Simulation summary

| Compound | Case | Functional | Remark | Result |
|---|---|---|---|---|
| a-Al2O3 with an OH site density of 7.2 sites/nm² | full inhibitor layer of trichloro(propyl)silane (bound by Si(nPr)Cl3 + H* → SiC3H7Cl2* + HCl), 1.11 nm² slab cell, inhibitor loading 2.7 molecules/nm² | r2SCAN+rVV10 | this method missed its lab check on layers' densities and losses; one patch of a glass that a learned potential made; the slab has a lower form | mean ΔE_rxn per molecule -0.95 eV; reaction energy of re-inserting the least stable molecule into the layer -0.83 eV |
| a-SiO2 with an OH site density of 4.1 sites/nm² | reaction OH* + HexSH → C6H13S* + H2O (HexSH = hexanethiol), surface cell area 1.45 nm², p = 10 Pa | transition-state theory on r2SCAN+rVV10 | not checked against measurements; one patch of a glass that a learned potential made; the slab has a lower form | Arrhenius activation energy for product desorption into the gas phase at 250 °C 0.26 eV; log₁₀ of the Arrhenius prefactor for desorption of the gaseous reaction product, in s⁻¹, at 250 °C 14.3; decadic logarithm of the rate constant for release of the gaseous product from the surface in s⁻¹ at 250 °C 11.8 |
| gas-phase reaction Nb(OiPr)5 → Nb(OH)(OiPr)4 + propene | - | PBE0-D3(BJ) | - | magnitude of the imaginary frequency at the transition state 998 1/cm; interatomic distance between carbon and hydrogen in the transition state, for the bond that breaks 1.208 Å; interatomic distance between oxygen and carbon in the transition state, for the bond that breaks 2.338 Å; length of the incipient O-H bond at the first-order saddle point 1.567 Å |
| gaseous SiCl2BrI | name: bromodichloroiodosilane | PBE0-D3(BJ)//ωB97X-D3(BJ) | - | vertical IE 9.86 eV; adiabatic ionization energy 9.65 eV |